Simulation summary

crystal; case; functional; remark; result
a 6-atom Au cluster on W(110); lowest form found, unreacted with the surface; r2SCAN+rVV10; "this method missed its lab check; a larger cell may hold a lower, longer shape"; "binding energy per atom relative to isolated adatoms (positive = bound) 0.06 eV; detachment energy of one atom to an isolated adatom 0.14 eV; formation energy per atom with respect to bulk metal -0.45 eV; E_b/n relative to isolated gas-phase atoms (positive = bound) 4.27 eV; E_4 + E_2 − E_N (adsorbed clusters, N the total number of atoms) 0.14 eV; E_3 + E_3 − E_N (adsorbed clusters, N the total number of atoms) 0.20 eV"
gas-phase dissociative electron attachment e⁻ + MoO2Et → MoO2 + C2H5⁻; -; CCSD(T)//ωB97X-D3(BJ); "not checked against measurements; some of this molecule's thresholds have a large triples correction"; thermochemical onset at 0 K 3.38 eV